Simulation summary

Mo₁₀Ge₃Si₃ (Fmm2, no. 42) / PBE / density of states N(E) averaged over approximately EF ± 0.4 eV 0.700 states/eV per atom